| Crystal | Symmetry | System | Method | Minimum Al–Al nearest-neighbor distance [Å] | Shortest Al–Zn distance [Å] | Shortest Al–Ni distance [Å] | Minimum Zn–Zn nearest-neighbor distance [Å] | Shortest Zn–Ni distance [Å] | Minimum Ni–Ni nearest-neighbor distance [Å] |
|---|---|---|---|---|---|---|---|---|---|
| NiAl | Pm-3m | randomly placed Zn atoms on Al sites, 25.0 per 100 lattice sites, or 50% of the Al sites | PBEsol | 2.84 | 2.83 | 2.44 | 2.82 | 2.46 | 2.76 |